Simulation summary

We ran PET-OMAD-S (machine-learned potential) on ordered Mg0.5Cd0.25Hg0.25Te0.75Se0.25 (P1, no. 1) and found that its polycrystalline transverse sound velocity is 1.417 km s⁻¹ and its ΘD (elastic) is 149.7 K.
We ran DFT (PBEsol) on MnNb2Ge (Ama2) and found that its polycrystalline transverse sound velocity is 3.307 km s⁻¹ and its ΘD (elastic) is 448.2 K.
We ran DFT (PBEsol) on Co3AuSn2 (P-3m1, no. 164) and found that its polycrystalline transverse sound velocity is 2.146 km s⁻¹ and its ΘD (elastic) is 296.0 K.
We ran HSE06 hybrid DFT on Y2Sc2BiTe3 (Cmmm, no. 65) and found that its polycrystalline transverse sound velocity is 2.171 km s⁻¹ and its ΘD (elastic) is 238.6 K.
We ran DFT (PBEsol) on Pd5Ni (R32, no. 155) and found that its polycrystalline transverse sound velocity is 2.186 km s⁻¹ and its ΘD (elastic) is 304.2 K.
When ordered Ta0.5Nb1.5IrAl3 (P3m1, no. 156) is calculated with PET-OMat-S (machine-learned potential), the polycrystalline transverse sound velocity is 3.272 km s⁻¹ and the ΘD (elastic) is 432.2 K.
When SrCaO4 (C2/m) is calculated with DFT (PBEsol), the polycrystalline transverse sound velocity is 2.958 km s⁻¹ and the ΘD (elastic) is 413.4 K.
When ordered Cd0.4Zn0.6Se0.3S0.1Te0.6 (Cm, no. 8) is calculated with Stillinger-Weber (force field), the polycrystalline transverse sound velocity is 2.092 km s⁻¹ and the ΘD (elastic) is 230.2 K.
When Y3MgZnGa (Cm) is calculated with DFT (PBEsol), the polycrystalline transverse sound velocity is 2.548 km s⁻¹ and the ΘD (elastic) is 296.4 K.
We ran MACE-MPA-0 (machine-learned potential) on Ru2Cu7PtAl4 (Amm2, no. 38) and found that its polycrystalline transverse sound velocity is 1.679 km s⁻¹ and its ΘD (elastic) is 238.8 K.
We ran PET-OMat-S (machine-learned potential) on Mg2Cd2PdPtCu6 (R3m, no. 160) and found that its polycrystalline transverse sound velocity is 2.164 km s⁻¹ and its ΘD (elastic) is 291.1 K.
When ordered CoSi0.25Ge0.75 (Cm, no. 8) is calculated with PET-OMat-S (machine-learned potential), the polycrystalline transverse sound velocity is 3.248 km s⁻¹ and the ΘD (elastic) is 458.7 K.